DFT results

(110) tetragonal TaPd$_{2}$Zn surface (space group P4/mmm), 8.0 Å slab | PBEsol | calculated band gap 0.00 eV
(010) monoclinic ordered Mg$_{0.75}$Zn$_{0.25}$O surface (space group Cm), 8.2 Å slab | r2SCAN+D3(BJ) | calculated band gap 3.10 eV
Y$_{5}$Te, (110) surface slab, about 13 Å thick, with lutetium in place of the outermost yttrium | PBEsol | calculated band gap 0.00 eV
LiBa2AlS4 (space group P21/m), (100) surface, 13.7 Å film | HSE06 | calculated band gap 2.88 eV